DFT results

Q: What does HSE06 on r2SCAN geometries give for an In atom (bonded to 5 O; to 6 O without the defect; 2.73 Å from the defect) at an O vacancy (charge 0; the missing O was bonded to 2 In, 1 Ga and 1 Zn; nearest metals Zn at 1.8 Å, In at 1.9 Å, In at 2.7 Å, Ga at 3.3 Å and Ga at 3.5 Å) in amorphous InGaZnO4 (cooled at 270 K/ps) (remark: such values missed their lab check, which had only other elements; a learned potential made the glass; includes a lasting rearrangement of the glass)?
A: The ¹¹⁵In C_Q is -149 MHz.

Q: What does LAK on r2SCAN geometries give for an In atom (bonded to 6 O; 3.86 Å from the defect) at an O vacancy (charge +2; the missing O was bonded to 3 In; nearest metals In at 2.1 Å, In at 2.4 Å, In at 2.5 Å, Ga at 3.1 Å and Zn at 3.5 Å) in amorphous phase of In-Ga-Zn-O with 5:1:3 cation stoichiometry (remark: such values missed their lab check, which had only other elements; a learned potential made the glass)?
A: The ¹¹⁵In C_Q is 216 MHz.

Q: What does LAK on r2SCAN geometries give for an In atom (bonded to 6 O; 3.40 Å from the defect) at an O vacancy holding two H (charge +2; as one H on metal and a hydroxyl; the missing O was bonded to 4 In; nearest metals In at 2.0 Å, In at 2.3 Å, In at 2.4 Å, In at 3.0 Å and In at 3.7 Å) in In₂O₃ in the amorphous phase (remark: such values missed their lab check, which had only other elements; a learned potential made the glass)?
A: The ¹¹⁵In C_Q is -270 MHz.

Task: estimate the r²SCAN result for an In atom (bonded to 5 O; to 6 O without the defect; 2.56 Å from the defect) at an O vacancy (charge 0; the missing O was bonded to 4 In; nearest metals In at 1.9 Å, In at 2.0 Å, In at 2.6 Å, In at 2.6 Å and In at 3.6 Å) in amorphous In-Ga-Zn oxide (In:Ga:Zn = 3:1:1) (remark: such values missed their lab check, which had only other elements; a learned potential made the glass).
Answer: ¹¹⁵In C_Q 227 MHz and electric field gradient asymmetry parameter 0.39

Task: estimate the HSE06 on r2SCAN geometries result for an In atom (bonded to 5 O; to 6 O without the defect; 3.19 Å from the defect) at an O vacancy (charge +2; the missing O was bonded to 3 In and 1 Zn; nearest metals In at 2.3 Å, Zn at 2.5 Å, In at 2.7 Å, In at 3.2 Å and In at 3.3 Å) in amorphous indium-zinc oxide (1:2 In:Zn) (remark: such values missed their lab check, which had only other elements; a learned potential made the glass).
Answer: ¹¹⁵In C_Q 244 MHz

Q: What does r²SCAN give for an In atom (with a share of the trapped electrons; neighbours O at 2.18, 2.26, 2.26, 2.34 and 2.43 Å; nearest metal In at 2.80 Å; 2.59 Å from the defect) at interstitial H (charge -1; as a hydroxyl; nearest metals In at 2.6 Å, In at 2.6 Å, Zn at 2.7 Å, In at 2.7 Å and Zn at 2.7 Å) in amorphous In-Zn oxide (In:Zn = 1:1) (remark: such values missed their lab check, which had only other elements; a learned potential made the glass; the structure isn't a minimum in HSE06; it may ionize in a larger cell; metals trap two of the electrons, and in HSE06 such forms are almost never as stable as charge +1; includes a lasting rearrangement of the glass)?
A: The ¹¹⁵In C_Q is 284 MHz and the electric field gradient asymmetry parameter is 0.21.

Task: estimate the LAK on r2SCAN geometries result for an In atom (bonded to 5 O at 2.07 to 2.20 Å) in amorphous indium-zinc oxide (2:1 In:Zn) (defect-free, quenched sample 1) (remark: such values missed their lab check, which had only other elements; a learned potential made the glass).
Answer: ¹¹⁵In C_Q 139 MHz

Task: estimate the r²SCAN result for an In atom (bonded to 6 O; 2.92 Å from the defect) at interstitial H (charge -1; as H on metal; nearest metals Zn at 1.6 Å, Zn at 1.9 Å, In at 2.9 Å, Zn at 3.0 Å and Zn at 3.0 Å) in amorphous In-Zn oxide (In:Zn = 1:3) (remark: such values missed their lab check, which had only other elements; a learned potential made the glass; usually not the lowest form at this charge).
Answer: ¹¹⁵In C_Q -229 MHz and electric field gradient asymmetry parameter 0.80

Q: What does r2SCAN with semicore states give for an In atom (bonded to 5 O at 2.07 to 2.27 Å) in amorphous phase of In-Ga-Zn-O with 4:2:3 cation stoichiometry (defect-free, quenched sample 4) (remark: such values missed their lab check, which had only other elements; a learned potential made the glass)?
A: The ¹¹⁵In C_Q is 228 MHz.

Q: What does r2SCAN with semicore states give for an In atom (bonded to 5 O at 2.09 to 2.23 Å) in amorphous In-Ga-Zn oxide (In:Ga:Zn = 2:1:1) (defect-free, quenched sample 7) (remark: such values missed their lab check, which had only other elements; a learned potential made the glass)?
A: The ¹¹⁵In C_Q is 204 MHz.

Q: What does HSE06 on r2SCAN geometries give for an In atom (bonded to 5 O at 2.04 to 2.21 Å) in amorphous phase of In-Ga-Zn-O with 4:1:1 cation stoichiometry (defect-free, quenched sample 4) (remark: such values missed their lab check, which had only other elements; a learned potential made the glass)?
A: The ¹¹⁵In C_Q is -241 MHz.

Task: estimate the HSE06 on r2SCAN geometries result for an In atom (bonded to 4 O at 2.04 to 2.13 Å) in amorphous In-Ga-Zn oxide (In:Ga:Zn = 1:1:2) (defect-free, quenched sample 1) (remark: such values missed their lab check, which had only other elements; a learned potential made the glass).
Answer: ¹¹⁵In C_Q -288 MHz

Q: What does r²SCAN give for an In atom (with a share of the trapped electrons; neighbours O at 2.10, 2.13 and 2.59 Å; nearest metal In at 2.88 Å; 2.77 Å from the defect) at interstitial H (charge -1; as a hydroxyl; nearest metals Ga at 2.6 Å, In at 2.7 Å, In at 2.8 Å, In at 2.9 Å and Zn at 2.9 Å) in amorphous In-Ga-Zn oxide (In:Ga:Zn = 1:4:1) (remark: such values missed their lab check, which had only other elements; a learned potential made the glass; metals trap two of the electrons, and in HSE06 such forms are almost never as stable as charge +1; includes a lasting rearrangement of the glass)?
A: The ¹¹⁵In C_Q is -496 MHz and the electric field gradient asymmetry parameter is 0.89.

Task: estimate the HSE06 on r2SCAN geometries result for an In atom (bonded to 6 O; 3.41 Å from the defect) at an O vacancy holding one H (charge +1; as H on metal; the missing O was bonded to 3 In; nearest metals In at 2.0 Å, In at 2.3 Å, In at 2.4 Å, In at 3.1 Å and In at 3.6 Å) in amorphous In-Ga-Zn oxide (In:Ga:Zn = 10:1:1) (remark: such values missed their lab check, which had only other elements; a learned potential made the glass).
Answer: ¹¹⁵In C_Q -232 MHz

Task: estimate the r²SCAN result for an In atom (bonded to 6 O; 2.37 Å from the defect) at an O vacancy holding one H (charge +1; as H on metal; the missing O was bonded to 1 In and 3 Ga; nearest metals Ga at 1.6 Å, Ga at 2.3 Å, In at 2.4 Å, Ga at 2.5 Å and Ga at 3.1 Å) in amorphous phase of In-Ga-Zn-O with 1:3:2 cation stoichiometry (remark: such values missed their lab check, which had only other elements; a learned potential made the glass; the sign means little, as η is near 1).
Answer: ¹¹⁵In C_Q -155 MHz and electric field gradient asymmetry parameter 0.96

Task: estimate the r²SCAN result for an In atom (neighbours O at 2.05, 2.09, 2.09 and 2.11 Å; nearest metal Zn at 3.14 Å; 2.36 Å from the defect) at an O vacancy (charge +2; the missing O was bonded to 2 In and 2 Zn; nearest metals Zn at 2.1 Å, In at 2.4 Å, In at 2.5 Å, Zn at 2.5 Å and In at 3.2 Å) in amorphous phase of In-Ga-Zn-O with 3:1:2 cation stoichiometry (remark: such values missed their lab check, which had only other elements; a learned potential made the glass; the sign means little, as η is near 1).
Answer: ¹¹⁵In C_Q 167 MHz and electric field gradient asymmetry parameter 0.88